- hydroxyl-terminated monoclinic HfO₂ (1̄11) (terminal OH: 2.3 nm⁻², bridging OH: 2.3 nm⁻², H₂O: 2.3 nm⁻²), Si atom (in Cl3Si; bonded to 3 Cl, and to 2 O of the surface) of reacted SiCl4 (split into Cl3Si (on Hf and O) and Cl (with no bond to the surface)), coverage 0.76 per nm²: r2SCAN+rVV10 (remark: other products may be lower) shortest bond length Si-Cl 2.12 Å, longest bond length Si-Cl 2.20 Å, shortest bond length Si-O (to the surface) 1.63 Å, longest bond length Si-O (to the surface) 1.79 Å, height above the adsorbate-free surface's top heavy atom 0.2 Å